1. In₄Mg₂K (space group P4/mmm): r²SCAN magnetization M 0.00 Bohr magnetons per atom